Computed values

Compound  Space group  Case  Functional  Remark  Result
GaInO₄Zn  P2/m  defect pair of antisite Zn on the Ga sublattice and a substitutional Sn impurity at the In site (Zn_Ga–Sn_In), Ga and Zn ordered in rows, charge +1, spin 1/2, on the In site with 6 O at a mean 2.19 Å, about Cs symmetry, nucleus: Zn with 5 O at 1.96 to 2.19 Å, 2.07 Å from the atom with the most spin, mean of 2 alike  DD-PBE0 on HSE06 geometries  the isotropic part lacks core polarization  ⁶⁷Zn Fermi contact parameter a -11.3 MHz; axial component (A∥ − A_iso)/2 of the ⁶⁷Zn hyperfine tensor -0.58 MHz
surface reaction Pt(CH₃)₂(CO)₂(ads) + H(ads) → Pt(CH₃)(CO)₂(ads) + CH₄(ads) on Si-terminated PtSi(011) (lattice parameters b < a < c)  -  -  harmonic transition-state theory on rev-vdW-DF2  this method missed its lab check on barriers  log10 of the forward rate constant in s⁻¹ at 200 °C, per site at unit coverages 1.9; log10 of the forward rate constant in s⁻¹ at 300 °C, per site at unit coverages 3.9; log10 of the forward rate constant in s⁻¹ at 400 °C, per site at unit coverages 5.3; log10 of the backward rate constant in site⁻¹ s⁻¹ at 300 °C and unit coverages -1.6
electron-induced heterolysis Ge(NH₂)₃ → Ge(NH₂)₂⁺ + NH₂⁻ in the gas phase  -  -  r²SCAN-D4//ωB97X-D3(BJ)  not checked against measurements  thermodynamic energy threshold E_thr at 0 K 9.45 eV
[Pt(OH)₃(H₂O)₃]⁺ cation in water  -  six-coordinate octahedral, total spin 0  ωB97M-V/SMD//B3LYP-D4 with no outer waters  -  bond order between platinum and coordinated OH⁻ from Wiberg analysis 0.62; Wiberg index of the platinum–water bond 0.27
the gas-phase dissociative ionization e⁻ + MnBr3 → MnBr2⁺ + Br + 2 e⁻  -  -  B2GP-PLYP-D3(BJ)//ωB97X-D3(BJ)  not checked against measurements  thermodynamic energy threshold E_thr at 0 K 11.27 eV
the aqueous cleavage of the Si-N bond of Si(OH)3-NHSiH3 (a cluster model of silicon nitride) by acetic acid  -  3 further explicit waters, etchant at 1 mol/L, associative path  r²SCAN-D4/SMD//B3LYP-D4  this method missed its lab check; ωB97M-V's Si-N barriers are far below those from measured etch rates  Δ‡G at 25 °C (greatest increase from the reactants or any preceding local minimum) 42.2 kJ/mol; per-bond log10 TST rate (rate in s⁻¹) for 1 M etchant at T = 25 °C 5.4
zinc-blende InP  F-43m  interstitial O, neutral  PBEsol (partly with r²SCAN force constants) + T-matrix and Boltzmann transport  the same calculation in r2SCAN missed its lab check; rough, as an atom is too loosely held to be harmonic  κph (T = 300 K, n_def = 1 × 10¹⁷ cm⁻³) 50.9 W/(m·K); κL at 300 K with 1 × 10¹⁸ defects/cm³ 49.0 W/(m·K); lattice thermal conductivity at 300 K for a defect concentration of 1 × 10¹⁹ cm⁻³ 39.0 W/(m·K); phonon thermal conductivity at 300 K and a defect density of 1 × 10²⁰ cm⁻³ 20.3 W/(m·K); κL at 300 K with 1 × 10²¹ defects/cm³ 8.82 W/(m·K)
Rh vacancy on Rh-terminated Pnma Rh2Si(100)  -  bulk-truncated surface, most stable termination  DFT-r2SCAN  not checked against measurements; a lower path may exist; a lower form of the defect may exist  Vineyard prefactor for hopping across [010] 10 THz; magnitude of the imaginary phonon frequency at the diffusion saddle point, across [010] 1.0 THz
bismuth at the Σ9 (221)[11̄0] symmetric tilt grain boundary in fcc aluminum  -  solute coverage of one atom per 0.96 nm²  DFT-r2SCAN  not checked against measurements  solute segregation energy at the fracture surface, lowest-energy site of both surfaces, relative to a substitutional site in bulk Al (negative means attraction to the surface) -2.71 eV
Cu  Fm3̄m  Si-F complex formed by replacing two Cu atoms with one Si and one F, d = 4.34 Å vs 4.37 Å on the ideal lattice, 1 host neighbor in common, 108-site cell  RPBE on rescaled r²SCAN geometries  the same calculation in r2SCAN missed its lab check on indium's pairs in Cu and Ag  binding energy (positive for attraction) 0.001 eV
B-Nb₂O₅  C2/c  -  rev-vdW-DF2  has imaginary modes  top of the phonon spectrum, neglecting LO/TO splitting 950 1/cm; phonon zero-point energy 0.069 eV per atom; S_vib at 298 K per mole of formula units 130.4 J/(mol K)
stepped (0001̄) surface of 4H-SiC (bilayer step height), all other surface sites capped by H  -  reaction SiH4(g) → SiH3* + H* (dissociative adsorption; SiH3 goes to the Si atom and H to the C atom) at an atom of a step's edge and the lower terrace's nearest (bare Si and bare C), A = 2.62 nm² per surface cell  RPBE//r²SCAN+rVV10  not checked against measurements  reactant adsorption energy (negative if bound) 0.11 eV; reaction energy relative to the separated reactants -2.75 eV
Ru  P6₃/mmc  cleavage along a (0001) plane decorated with C interstitials, Γ_C = 3.95 nm⁻² (1 per 4 primitive 2D cells), cell charge q = 0, cleaved between atomic planes spaced by 2.13 Å  PBEsol on rescaled r²SCAN geometries  not checked against measurements  change in work of separation per C solute atom vs. the undoped crystal, without surface relaxation -0.66 eV; peak cohesive stress in unrelaxed cleavage, approximated by the stress at r2SCAN's peak-stress opening 44.1 GPa; peak traction change Δσ_max/σ_max,0 relative to the pure crystal (estimated at the r²SCAN peak opening) 4.7 %
Hf₀.₅Zr₀.₅O₂ (polar orthorhombic Pca2₁) doped with Y on 6.25% of the cation sublattice and charge-balanced by vacancies on 1.56% of O sites  -  one Hf₁₅Zr₁₅Y₂O₆₃ quasi-random supercell as a single-domain (111) film, equibiaxial strain of +1%, Voigt axes set with 1 on the long axis and 3 on the polarization vector counted from the fluorite structure  r²SCAN+rVV10  not checked against measurements  clamped-film piezoelectric coefficient d33,f along the film normal -1.21 pm/V
amorphous indium gallium zinc oxide with an atomic ratio of In:Ga:Zn = 5:1:6  -  Zn atom (bonded to 5 O; 3.45 Å from the defect) at an O vacancy (charge +2; the missing O was bonded to 2 In and 2 Zn; nearest metals Zn at 2.0 Å, Zn at 2.4 Å, In at 2.4 Å, In at 2.7 Å and Zn at 3.0 Å)  DFT-r2SCAN  such values missed their lab check; a learned potential made the glass  ⁶⁷Zn quadrupole coupling C_Q (eQV_zz/h) -18.4 MHz; electric field gradient asymmetry parameter 0.35
SnO₂:H (P42/mnm, 3.12% of the O sublattice, [H] = 1.7×10²¹ cm⁻³)  -  neutral dopants in a periodic supercell, undoped r2SCAN lattice parameters, without SOC  DFT-r2SCAN  the same calculation in HSE06 missed its lab check; the mass is rough, as the band is strongly mixed  optical effective mass of the conduction electrons 0.627 mₑ; unscreened Drude plasma energy 1.95 eV
gaseous SiCpCl  -  name: chloro(cyclopentadienyl)silicon  ωB97M-V//ωB97X-D3(BJ)  -  energy change of the cation on relaxation from the neutral geometry -0.95 eV
transition state in the aqueous cleavage of the Ge-Te bond of GeH2(OH)-TeGeH3 (a cluster model of GeTe) by OH⁻  -  3 further explicit waters, etchant at 1 mol/L, direct path with no adduct; at this point: Ge-O forms and Ge-Te breaks  B3LYP-D4/C-PCM  -  interatomic distance r(Ge-Te) for the bond to the departing group 2.639 Å; magnitude of the imaginary wavenumber 98 1/cm; incipient Ge–O bond length 2.672 Å; angle of the bond being formed to the leaving-group bond 178 deg
gaseous BCl2(NH2)  -  name: aminodichloroborane  ωB97M-V//ωB97X-D3(BJ)  not checked against measurements; the ion is at best metastable  vertical detachment energy of the anion 0.64 eV
wurtzite AlN  -  interstitial H atom (Hᵢ)  DD-RSH-CAM  this method missed its lab check  highest stable charge state 1 e; lowest charge state that is stable -1 e
Pt at the Cu/TiN coincidence phase boundary with (111) planes facing each other and N-terminated TiN  -  substituting on the most open Cu site, one solute atom per 0.66 nm², matched at 4:3 surface cells, rotated by 30°, TiN strained by -2.4% and -2.4%  DFT-r2SCAN  not checked against measurements; an idealized interface, with no sites tried inside the TiN  energy of the segregated solute minus that of the solute on a substitutional site in bulk Cu 0.01 eV
the reaction HF* → F* + H* on Ni-terminated δ-Ni2Si(100) (axes b < a < c)  -  -  harmonic transition-state theory on RPBE//rev-vdW-DF2  -  log10 of the forward rate constant in s⁻¹ at 200 °C 6.6; log10 of the forward rate constant in s⁻¹ at 300 °C 7.5; log10 of the forward rate constant in s⁻¹ at 400 °C 8.1; log10 of the backward rate constant in site⁻¹ s⁻¹ at 300 °C and unit coverages 1.6; log10 of the reaction probability per incident gas molecule at 300 °C -6.5
BN  F-43m  In on B's site at the coherent twin boundary on (111), a rotation twin, charge 0  PBEsol on r²SCAN geometries  not checked against measurements  segregation energy at the site closest to the fault plane (negative = bound) -0.225 eV; E_seg at the most stable site near the fault, negative for binding -0.292 eV
polar orthorhombic O₂Zr  -  substitutional K impurity at the Zr site (K_Zr)  DFT-HSE06  this charge state isn't settled  shortest K–O bond length, q = +3 2.41 Å; K off-site displacement, q = +3 0.63 Å; shortest K–O bond length, q = 0 2.40 Å; K off-site displacement, q = 0 0.41 Å; shortest K–O bond length, q = -1 2.40 Å; K off-site displacement, q = -1 0.37 Å
gas-phase EI fragmentation pathway SiCl₂(OSiH₃) + e⁻ → [SiCl₂]⁺ + SiH₃O + 2e⁻  -  -  PBE0-D3(BJ)//ωB97X-D3(BJ)  not checked against measurements  thermodynamic energy threshold E_thr at 0 K 13.25 eV
Si0.5Ge0.5(100)-(2×1), with one H on each dimer atom, then modified (added HF: 1.6 per nm²)  -  recoil ejection of GeH2 from the surface, kick along the outward normal to the group GeH2 as a whole, which has 1 Ge-Ge and 1 Ge-Si bonds to the surface and whose Ge lies 1.34 Å below the highest atom, 1.22 nm² cell at 0 K  PBEsol on r²SCAN geometries  not checked against measurements  single-point removal energy of neutral GeH₂ with no geometry optimization 4.35 eV
β-phase Si₃N₄ (0001) surface with areal densities of 6.0 NH₂/nm² and 6.0 NH/nm²  -  band of the N-H stretch of weakly hydrogen-bonded NH bonded to two Si (3 modes per cell) at the reacting site before the step N-H* + Hf(OMe)4 → N-Hf(OMe)3* + MeOH, in-plane cell area of 1.5 nm²  DFT-PBEsol  -  average bond length for the stretching mode 1.040 Å
SiCl₂CH₃* decomposition to CH₃* + SiCl₂* on an Si-terminated MnP-type RhSi(011) slab with axes labelled so that b < a < c  -  -  harmonic transition-state theory on RPBE//rev-vdW-DF2  -  log10 of the forward rate constant in s⁻¹ at 200 °C 3.7; log10 of the forward rate constant in s⁻¹ at 300 °C 5.2; log10 of the forward rate constant in s⁻¹ at 400 °C 6.3; log10 of the backward rate constant in site⁻¹ s⁻¹ at 300 °C and unit coverages 0.4
NZr  Fm3̄m  random distribution of Si on the Zr sublattice, 24% of Zr sites, equivalent to 12.0 per 100 total lattice sites  DFT-PBEsol  the lattice partly rebuilt itself on relaxing  shortest Si–Si distance 2.60 Å; minimum Si–Zr nearest-neighbor distance 2.70 Å; minimum Si–N nearest-neighbor distance 1.73 Å; shortest Zr–Zr distance 2.91 Å; minimum Zr–N nearest-neighbor distance 2.10 Å; shortest N–N distance 2.54 Å
α-GaN  -  substitutional As impurity at the Ga site (As_Ga), charge +1, spin 1/2, about C3v symmetry, nucleus: Ga with 4 N at 1.93 to 1.99 Å, 5.17 Å from the atom with the most spin, mean of 3 alike  r²SCAN on HSE06 geometries  this charge is never the stable one  CQ(⁶⁹Ga) 18.9 MHz; atomic spin population (Voronoi partitioning) 0.009 electrons
two-atom system of uncharged Ca and Cd in free space  -  lowest-energy state found, classical scattering from the repulsive branch, Ca incident on Cd at rest, as a function of laboratory energy  scalar-relativistic r²SCAN  not checked against measurements  cross-section for nuclear stopping at an energy of 136 eV 227 eV Å²; cross-section for nuclear stopping at an energy of 407 eV 405 eV Å²; cross-section for nuclear stopping at an energy of 1357 eV 726 eV Å²; cross-section for nuclear stopping at an energy of 4070 eV 1090 eV Å²
gas-phase dissociative ionization e⁻ + PH2(tBu) → PH2 + tBu⁺ + 2 e⁻  -  -  CCSD(T)//ωB97X-D3(BJ)  not checked against measurements  thermodynamic energy threshold E_thr at 0 K 9.61 eV